Simulation summary

HfZr2TiN2 in #38, (010) surface plane, 15.4 Å film; vdW-DF-C09 (remark: doubtful: it includes the strain energy of another functional's geometry); surface energy per unit area: 2.74 J m-2
pseudobrookite magnesium dititanate, (001) surface plane, 5.1 Å film; SevenNet-0 (machine-learned potential); surface energy per unit area: 1.06 J m-2
Cs2AuCuO2 in #12, (010) surface plane, 5.8 Å film; PBEsol+U (remark: doubtful: it includes the strain energy of another functional's geometry); surface energy per unit area: 0.26 J m-2
MgLa2TiO6 in P21/c, (010) surface, 8.4 Å film; PET-OMAD-S+D3(BJ) (machine-learned potential); surface energy per unit area: 1.36 J m-2
B8 aluminium arsenide, (11-20) surface plane, 3.7 Å film; DFT (PBEsol); surface energy per unit area: 0.38 J m-2
YNi2B2C in I4/mmm, (100) surface, 3.5 Å film; PBE+rVV10L (remark: doubtful: it includes the strain energy of another functional's geometry); surface energy per unit area: 2.32 J m-2
NbZrN2 in #187, (11-20) surface plane, 7.6 Å film; DFT (PBEsol); surface energy per unit area: 2.73 J m-2
PtNiAl3 in P3m1, (11-20) surface, 6.2 Å film; DFT (PBEsol); surface energy per unit area: 1.70 J m-2
SnPb2Si3Ge6 in #157, (10-10) surface plane, 18.7 Å film; DFT (r2SCAN); surface energy per unit area: 0.62 J m-2
nickel in #225, (111) surface plane, 10.0 Å film; AM05; surface energy per unit area: 2.63 J m-2 [experiment: Ni (Fm-3m): mean surface energy = 2.28 J/m² (solid-vapor surface)]
Li5Mg in P-62m, (10-10) surface, 4.6 Å film; SevenNet-0 (machine-learned potential); surface energy per unit area: 0.40 J m-2
PtNiSi2 in #26, (010) surface plane, 5.7 Å film; SevenNet-l3i5 (machine-learned potential); surface energy per unit area: 1.80 J m-2
Li2SnN2 in #164, (10-11) surface plane, 7.5 Å film; DFT (PBEsol); surface energy per unit area: 1.26 J m-2
CoCu3 in #225, (110) surface plane, 6.1 Å film; EAM (force field); surface energy per unit area: 1.59 J m-2
ZrTiSi2 in #31, (010) surface plane, 6.7 Å film; PET-OMAD-S (machine-learned potential); surface energy per unit area: 2.46 J m-2
NiFe in #166, (10-11) surface plane, 4.3 Å film; DFT (r2SCAN) (remark: doubtful: it includes the strain energy of another functional's geometry); surface energy per unit area: 2.33 J m-2
Hg5Se2Te3 in #5, (100) surface plane, 20.5 Å film; revPBE (remark: doubtful: it includes the strain energy of another functional's geometry); surface energy per unit area: 0.19 J m-2
CdSb4 in #14, (001) surface plane, 13.6 Å film; DFT (LDA) (remark: doubtful: it includes the strain energy of another functional's geometry); surface energy per unit area: 0.45 J m-2
AlB2P3 in #36, (110) surface plane, 5.2 Å film; r2SCAN+D4 (remark: doubtful: it includes the strain energy of another functional's geometry); surface energy per unit area: 1.43 J m-2
hafnium titanate in #12, (100) surface plane, 15.0 Å film; PET-OMAD-S (machine-learned potential); surface energy per unit area: 1.25 J m-2
PdNiSi2 in #4, (100) surface plane, 13.6 Å film; DFT (PBE); surface energy per unit area: 0.82 J m-2
bct indium metal, (001) surface plane, 11.2 Å film; DFT (r2SCAN); surface energy per unit area: 0.40 J m-2 [experiment: In (I4/mmm): mean surface energy = 0.63 J/m² (generally measured just below the melting point)]
C11b niobium disilicide in #139, (100) surface plane, 4.9 Å film; MACE-MPA-0 (machine-learned potential); surface energy per unit area: 1.99 J m-2
orthorhombic platinum monosilicide in #62, (001) surface plane, 14.9 Å film; DFT (PBE); surface energy per unit area: 1.44 J m-2